First-principles data

SrAg2F8 (space group I-4)
functional: r2SCAN
electron eff. mass (ab plane): 12 m_e

Fe10O29Sr10 (space group No. 47)
functional: r2SCAN+U
net spin moment: 0.14 μ_B/atom

Sc3Pd12Sb (space group P4/mmm)
functional: r2SCAN
lightness (L*): 80
CIELAB red-green coordinate a*: -2
CIELAB b*: -6
chroma in the CIE L*a*b* colour space: 6

GaIr4MgSc2 (space group No. 123)
functional: r2SCAN
bulk modulus B: 189 GPa